Simulation summary

ωB97M-V//r²SCAN+rVV10 with a CCSD(T) cluster correction gives the etch step (*O)2SiF2 + ClF3(g) → (*O)SiF3 + *OClF2 (ClF3 breaking the Si-O back bond) on α-quartz SiO2(0001) with 9.7 F per nm² (1.44 nm² cell) (remark: not checked against measurements) an adsorption energy before reaction (negative if bound) of -0.27 eV.
HSE06-D3(BJ)//r²SCAN+rVV10 predicts that the reaction Si2H6(g) → SiH3* + SiH3* (dissociative adsorption; the two halves go to the two atoms of one dimer) at whichever two nearby dimer atoms give the lowest path (bare Ge and bare Ge) on clean Ge(001)-(2×1) surface (2.56 nm² cell) (remark: not checked against measurements) has an adsorption energy before reaction (negative if bound) of -0.75 eV and a reaction energy (from the separated reactants to the product) of -2.12 eV.
HSE06-D3(BJ)//r²SCAN+rVV10 gives the reaction AsH3(g) + H* → AsH2* + H2(g) (exchange with a surface group; the two bonds swap partners) at a surface Si atom that is rebonded to a step on stepped Si(001)-2x1:H surface, SB steps, rebonded edge structure (4.73 nm² cell) (remark: not checked against measurements) an adsorption energy before reaction (negative if bound) of -0.37 eV, a reaction energy (from the separated reactants to the separated products) of -0.50 eV, a reaction energy (from the separated reactants to the adsorbed products, before desorption) of -0.57 eV and a desorption energy of the gaseous product of 0.07 eV.
ωB97M-V//r²SCAN+rVV10 predicts that the reaction O-H* + SiMe3(OMe) → O-SiMe3* + MeOH (first ligand exchange) on hydroxylated α-Al2O3(0001), with 15.3 bridging OH per nm² (1.37 nm² cell) (remark: not checked against measurements) has an adsorption energy before reaction (negative if bound) of -0.77 eV, a reaction energy (from the separated reactants to the separated products) of 1.48 eV, a reaction energy (from the separated reactants to the separated products, at the best site found) of -0.13 eV, a reaction energy (from the separated reactants to the adsorbed products, before desorption) of 0.84 eV and a desorption energy of the gaseous product of 0.65 eV.
HSE06-D3(BJ)//r²SCAN+rVV10 predicts that the reaction Si-H* + SiH(NMe2)3 → Si-SiH(NMe2)2* + HNMe2 (ligand exchange on a hydrogen-ended surface) on Si0.5Ge0.5(100)-(2×1):H surface (one H per dimer atom) (1.22 nm² cell) (remark: not checked against measurements; one random arrangement of the alloy) has an adsorption energy before reaction (negative if bound) of -0.71 eV, a reaction energy (from the separated reactants to the separated products) of -0.15 eV and a reaction energy (from the separated reactants to the adsorbed products, before desorption) of 0.04 eV.
rev-vdW-DF2//r²SCAN+rVV10 predicts that the reaction AsH3(g) → AsH2* + H* (dissociative adsorption) at the two atoms of one dimer (bare Si and bare Si) on clean Si(001)-2×1, with one C atom in the nearest like top site that isn't bonded to the site (2.36 nm² cell) (remark: not checked against measurements) has an adsorption energy before reaction (negative if bound) of -0.83 eV and a reaction energy (from the separated reactants to the product) of -2.30 eV.
RPBE//r²SCAN+rVV10 predicts that the reaction O-Hf(NMe2)3* + H2O → O-Hf(NMe2)2(OH)* + HNMe2 (co-reactant's ligand exchange; following O-H* + Hf(NMe2)4 → O-Hf(NMe2)3* + HNMe2; the grafted Hf is bonded to one O and two OH of the surface) on hydroxylated (0001) slab of hexagonal La2O3 bearing 10.0 OH per square nanometer of surface (1.20 nm² cell) (remark: not checked against measurements) has an adsorption energy before reaction (negative if bound) of -0.33 eV, a reaction energy (from the separated reactants to the separated products) of -1.12 eV, a reaction energy (from the separated reactants to the adsorbed products, before desorption) of 0.00 eV and a desorption energy of the gaseous product of -1.12 eV.
HSE06-D3(BJ)//r²SCAN+rVV10 predicts that the reaction H2 → H* + H* (dissociative adsorption) on bare surface of amorphous InGaZnO4 (1.16 nm² cell) (remark: not checked against measurements; one patch of a glass that a learned potential made) has an adsorption energy before reaction (negative if bound) of -0.22 eV and a reaction energy (from the separated reactants to the product, at the best site found) of -1.14 eV.
ωB97M-V//r²SCAN+rVV10 gives the reaction N-BCl2* + N2H4 → N-BCl(NHNH2)* + HCl (co-reactant's ligand exchange; following N-H* + BCl3 → N-BCl2* + HCl; the grafted B is bonded to one NH of the surface) on (0001) surface of β-Si3N4 covered by 6.0 NH2 and 6.0 NH per nm² (1.50 nm² cell) (remark: not checked against measurements) an adsorption energy before reaction (negative if bound) of -1.12 eV, a reaction energy (from the separated reactants to the separated products) of -0.32 eV, a reaction energy (from the separated reactants to the adsorbed products, before desorption) of -0.57 eV and a desorption energy of the gaseous product of 0.25 eV.
ωB97M-V//r²SCAN+rVV10 predicts that the reaction Mg(C5H5)2(g) + NH2* → NH(MgC5H5)* + C5H6(g) (exchange with a surface group; the two bonds swap partners) at a surface Al atom on otherwise H-terminated AlN(0001) (H on three top atoms in four, a neighbouring Al bears H, 1.00 nm² cell) (remark: not checked against measurements; the surface rearranged as it relaxed) has an adsorption energy before reaction (negative if bound) of -1.31 eV, a reaction energy (from the separated reactants to the separated products) of -0.08 eV, a reaction energy (from the separated reactants to the adsorbed products, before desorption) of -0.76 eV and a desorption energy of the gaseous product of 0.68 eV.
RPBE//r²SCAN+rVV10 gives the ligand transfer F* + Zn(CH3)2 → CH3* + ZnF(CH3), which hands CH3 to a top Hf atom (originally bonded to 5 F and 1 O) on F-covered amorphous HfO2 (6.7 F atoms/nm²) (1.19 nm² cell) (remark: not checked against measurements; one patch of a glass that a learned potential made; the surface is metastable, as it has a lower form) an adsorption energy before reaction (negative if bound) of 0.40 eV, a reaction energy (from the separated reactants to the separated products) of 1.21 eV, a reaction energy (from the separated reactants to the adsorbed products, before desorption) of 0.86 eV and a desorption energy of the gaseous product of 0.35 eV.